r2SCAN meta-GGA run on Y2Mn2Co15 [R-3m] finished: magnetization M = 1.66 μB/atom
r2SCAN meta-GGA run on Sc4As3 [I-43d] finished: magnetization M = 0.37 μB/atom
HSE06 hybrid DFT run on AuRa2P [Fm-3m, No. 225] finished: magnetization M = 0.00 μB/atom
r2SCAN meta-GGA run on Tc2N [P63/mmc, No. 194] finished: magnetization M = 0.00 μB/atom
r2SCAN meta-GGA run on Pd4Ba5S [Immm, No. 71] finished: magnetization M = 0.00 μB/atom
r2SCAN meta-GGA run on NbS [P-6m2, No. 187] finished: magnetization M = 0.00 μB/atom
r2SCAN meta-GGA run on NiAs-type AlAs finished: magnetization M = 0.00 μB/atom
PBE0 run on Ti3Zn2O8 [P-1, No. 2] finished: magnetization M = 0.00 μB/atom
HSE06+D3 run on RuSi [F-43m] finished: magnetization M = 0.00 μB/atom
r2SCAN meta-GGA run on Mo3BaN6 [P-62m, No. 189] (remark: the magnetic order is undecided) finished: magnetization M = 0.00 μB/atom
r2SCAN meta-GGA run on Al2GaNi2 [P3m1, No. 156] finished: magnetization M = 0.00 μB/atom
optB86b-vdW run on Bi3TlTe2I6 [C2, No. 5] finished: magnetization M = 0.00 μB/atom
r2SCAN+rVV10 run on TiTl4O4 [Pnma, No. 62] finished: magnetization M = 0.00 μB/atom
r2SCAN meta-GGA run on Ta3TiCu3O11 [Cc, No. 9] finished: magnetization M = 0.00 μB/atom
r2SCAN meta-GGA run on Ti2AlCs2BO8 [Pna21, No. 33] finished: magnetization M = 0.00 μB/atom
r2SCAN+rVV10 run on Nb4C3S2 [P-3m1] finished: magnetization M = 0.00 μB/atom